{"compound": "Sr2CaCu2", "space_group": "P4/mbm", "system": "neutral Cu vacancy, 30-atom cell, from the pure elements", "method": "SOGGA", "remark": "doubtful: it includes the strain energy of another functional's geometry", "formation energy E_f [eV]": 0.1}
{"compound": "orthorhombic Cs2AuBi", "space_group": "Cmcm, orthorhombic", "method": "r²SCAN", "lattice constant a [Å]": 11.90, "cell length b [Å]": 8.029, "cell parameter along the c axis [Å]": 7.490}
{"compound": "TiV2Mn", "space_group": "Immm", "system": "neutral V-on-Mn antisite, 36-atom cell, from the pure elements", "method": "GGA-PBEsol", "formation energy E_f [eV]": 1.0}
{"compound": "rhombohedral Cu2SnCl6", "space_group": "R3, rhombohedral", "system": "isolated sheet, 1-layer", "method": "r2SCAN+D3(BJ)", "cleavage energy [J/m²]": 0.3}